* trigonal In2AlAsSb2 in P3m1: HSE06 theoretical direct band gap 0.208 eV
* tetragonal calcium zinc ruthenium silicide CaZnRuSi2 in I-4m2: r2SCAN-L enthalpy of formation -0.44 eV/atom
* tetragonal yttrium gallium nitride YGaN2 in P-4m2: PET-MAD-S 1.6 (machine-learned potential) enthalpy of formation -1.00 eV/atom
* tetragonal Al3SbAs2 in I-4m2: TASK harmonic average of the effective mass of holes over crystal directions 0.283 m0
* tetragonal scandium zinc antimonide ScZn2Sb in I4/mmm: LDA enthalpy of formation -0.31 eV/atom
* CsRb3Tl2Ag2Te4 in Pm, on the lattice of CsRb3Tl2In2Te4: r²SCAN (remark: without LO-TO splitting) highest phonon wavenumber at q = 0 (without LO–TO splitting) 138 cm-1
* orthorhombic MgPb4Se3S2 in Immm: PBEsol (remark: doubtful: the gap is so narrow that the bands may be inverted) harmonic average of the effective mass of holes over crystal directions 0.166 m0
* orthorhombic magnesium mercury sulfide MgHgS2 in Pmc21: DD-r2SCANH theoretical bandgap energy 2.60 eV
* monoclinic cadmium tin iodide CdSn2I6 in C2/m: r2SCAN+rVV10 mean atomic volume 39.3 Å³/atom
* chalcopyrite magnesium silicon nitride, +4.5% [110] uniaxial strain: PBEsol0 theoretical bandgap energy 5.48 eV; vs experiment: unstrained MgSiN2 (Pna21): band gap = 5.6 eV (X-ray emission and absorption)
* monoclinic yttrium indium gallium phosphide Y6InGa2P3 in C2/m: PBEsol enthalpy of formation -1.06 eV/atom
* β-ZrSi in Cmcm: HSE06 (remark: doubtful: it includes the strain energy of another functional's geometry) enthalpy of formation -1.03 eV/atom; vs experiment: ZrSi (phase not stated): formation enthalpy = -149.5 kJ/mol